{"formula": "monoclinic BaGeMoO₅", "sg": "C2/c, #15", "xc": "r²SCAN+U", "Ba-site Vzz [×10²¹ V/m²]": 14.5, "ηQ(Ba)": 0.16, "modulus of the barium nuclear quadrupole coupling e²Qq/h [MHz]": 82.9, "max. NQR freq. (Ba) [MHz]": 41.6, "Ge-site Vzz [×10²¹ V/m²]": 1.49, "ηQ(Ge)": 0.07}
{"formula": "triclinic C₁₅H₁₁ClN₄", "sg": "P-1, #2", "xc": "r²SCAN+rVV10", "Cl-site Vzz [×10²¹ V/m²]": 34.7, "ηQ(Cl)": 0.14, "modulus of the chlorine nuclear quadrupole coupling e²Qq/h [MHz]": 68.6, "max. NQR freq. (Cl) [MHz]": 34.4}